DFT results

r2SCAN + T-matrix and Boltzmann transport run on diamond cubic Si [Fd3̄m], point defect Y_Si, charge state -1, off-center Y, free-carrier scattering neglected, defect concentration 1×10²⁰ cm⁻³ (remark: this method missed its lab check on dopants that give free carriers; rough, as an atom is too loosely held to be harmonic) finished: lattice thermal conductivity at 300 K with a boundary scattering length of 20 nm = 11.0 W m-1 K-1, lattice thermal conductivity at 300 K with a boundary scattering length of 100 nm = 18.2 W m-1 K-1, lattice thermal conductivity at 300 K with a boundary scattering length of 1000 nm = 24.9 W m-1 K-1
HSE06 (partly with r2SCAN force constants) + T-matrix and Boltzmann transport run on 4H-SiC [P6₃mc], point defect Sb_C, 4H phase, 1×10²⁰ cm⁻³ defects on C h sites, charge state +1, without free-carrier scattering, orientationally averaged (remark: the same calculation in r2SCAN missed its lab check on dopants that give free carriers; the defect's scattering is probably a little low; from a small supercell, whose images affect the defect strongly) finished: lattice thermal conductivity at 300 K with a boundary scattering length of 20 nm = 24.5 W m-1 K-1, lattice thermal conductivity at 300 K with a boundary scattering length of 100 nm = 50.1 W m-1 K-1, lattice thermal conductivity at 300 K with a boundary scattering length of 1000 nm = 79.3 W m-1 K-1
r2SCAN + T-matrix and Boltzmann transport run on zinc-blende InP [F4̄3m], point defect Mo_In, defect charge +1, spin moment 2 μB, phonon-electron scattering not included (remark: this method missed its lab check on dopants that give free carriers; the defect's scattering is probably a little low; leaves out scattering by the defect's spin or reorientation) finished: lattice thermal conductivity (LTC) with 1 × 10^17 defects/cm^3 at T = 300 K = 64.1 W m-1 K-1, 300 K lattice thermal conductivity at a defect density of 1E18 cm-3 = 63.5 W m-1 K-1, κph (T = 300 K, n_def = 1 × 10¹⁹ cm⁻³) = 57.9 W m-1 K-1, phonon thermal conductivity at 300 K and a defect density of 1 × 10²⁰ cm⁻³ = 36.4 W m-1 K-1, lattice thermal conductivity κL (300 K, 1e21 defects/cm³) = 16.6 W m-1 K-1
HSE06 (partly with r2SCAN force constants) + T-matrix and Boltzmann transport run on wurtzite AlN [P63mc], Pb on Al's site, charge +1, no free-carrier scattering, 1e20 defects/cm³ (remark: the same calculation in r2SCAN missed its lab check on dopants that give free carriers; the defect's scattering is probably a little low; from a small supercell, whose images affect the defect strongly) finished: lattice thermal conductivity perpendicular to the c axis at 300 K = 113 W m-1 K-1, κL ∥ c at 300 K = 119 W m-1 K-1
PBEsol (partly with r2SCAN force constants) + T-matrix and Boltzmann transport run on zinc-blende AlP [F-43m], Sn on P's site, charge -1, no free-carrier scattering, 1e20 defects/cm³ (remark: the same calculation in r2SCAN missed its lab check on dopants that give free carriers; the defect's scattering is probably a little low) finished: lattice thermal conductivity at 300 K with a boundary scattering length of 20 nm = 8.93 W m-1 K-1, lattice thermal conductivity at 300 K with a boundary scattering length of 100 nm = 16.4 W m-1 K-1, lattice thermal conductivity at 300 K with a boundary scattering length of 1000 nm = 25.1 W m-1 K-1
HSE06 (partly with r2SCAN force constants) + T-matrix and Boltzmann transport run on hexagonal GaN, point defect Zr_Ga, +1 charge state, 1 × 10²⁰ defects per cm³, excluding scattering by free carriers, isotropic average (remark: the same calculation in r2SCAN missed its lab check on dopants that give free carriers; the defect's scattering is probably a little low; from a small supercell, whose images affect the defect strongly) finished: κ_lat at 300 K with the defect modeled as a pure force-constant perturbation = 165 W m-1 K-1
r2SCAN + T-matrix and Boltzmann transport run on cubic diamond (C), point defect Ni_C, 1 × 10²⁰ cm⁻³ defects in the +1 charge state, 1 unpaired electron each, excluding scattering by free carriers (remark: this method missed its lab check on dopants that give free carriers; leaves out scattering by the defect's spin or reorientation; rough, as its spin state depends on the k-points; rough, as a distortion around the defect is nearly unstable) finished: lattice thermal conductivity at 300 K with a boundary scattering length of 20 nm = 59.8 W m-1 K-1, lattice thermal conductivity at 300 K with a boundary scattering length of 100 nm = 149 W m-1 K-1, lattice thermal conductivity at 300 K with a boundary scattering length of 1000 nm = 245 W m-1 K-1
HSE06 (partly with r2SCAN force constants) + T-matrix and Boltzmann transport run on zinc-blende InAs, point defect N_As, charge q = 0, n_def = 1×10²⁰ cm⁻³ (remark: the same calculation in r2SCAN missed its lab check) finished: lattice thermal conductivity at 300 K with defect scattering from the mass difference only = 24.4 W m-1 K-1, κ_lat at 300 K with the defect modeled as a pure force-constant perturbation = 22.1 W m-1 K-1